Simulation summary

Compound & Space group & System & Theory & Remark & Result \\
\hline
monoclinic ordered InSbSe₀.₅Te₂.₅ & Cm, No. 8 & Te_In (q = 0) defect (6-fold site), 30-atom cell & SOGGA & - & density of states within about 0.4 eV of the Fermi energy 0.279 states/eV per atom \\
orthorhombic MnSnSb₂O₈ & Cmmm, No. 65 & - & AM05 & not the ground state & density of states within about 0.4 eV of the Fermi energy 0.168 states/eV per atom; spin polarization ratio near the Fermi energy 80.66 %; maximum local spin moment 4.245 Bohr magnetons \\
ScZr2InN & P4/mmm & neutral N vacancy, 30-atom cell & PBEsol & - & density of states within about 0.4 eV of the Fermi energy 0.688 states/eV per atom \\
tetragonal YZr₂N₃ & I4/mmm, No. 139 & - & r²SCAN+rVV10 & - & density of states within about 0.4 eV of the Fermi energy 0.255 states/eV per atom \\
monoclinic ordered MoSi₀.₅Ge₁.₅ & Cm, No. 8 & Va_Mo (q = 0) defect (next to 8 Ge and 2 Si), 36-atom cell & LDA & - & density of states within about 0.4 eV of the Fermi energy 0.208 states/eV per atom \\
SrIn4Ga3 & P4/mmm & - & MS0 & - & density of states within about 0.4 eV of the Fermi energy 0.329 states/eV per atom \\
cubic V₃Ni & Pm-3n, No. 223 & - & mBEEF & - & density of states within about 0.4 eV of the Fermi energy 1.283 states/eV per atom \\
rhombohedral AuCuSn₂ & R-3, No. 148 & Li_Cu defect (next to 1 Au, 1 Cu and 6 Sn), 1 in 6 & PBEsol & - & density of states within about 0.4 eV of the Fermi energy 0.343 states/eV per atom \\
tetragonal Y₂Pt₃AuAl₄ & P-4m2, No. 115 & Pd_Pt defect (4-fold site), 1 in 12 & v2-sregTM & - & density of states within about 0.4 eV of the Fermi energy 0.590 states/eV per atom \\
rhombohedral Ag₃GaBi₃S₈ & R-3m, No. 166 & - & PBEsol & - & density of states within about 0.4 eV of the Fermi energy 0.269 states/eV per atom \\
triclinic CdBiSb & P1, No. 1 & - & r²SCAN+D3(BJ)-ATM & - & density of states within about 0.4 eV of the Fermi energy 0.371 states/eV per atom \\
hexagonal Hf₂Mo₃Si & P6₃/mmc, No. 194 & Zr_Hf defect, 8.33% Zr & r²SCAN+D3(BJ) & - & density of states within about 0.4 eV of the Fermi energy 0.666 states/eV per atom \\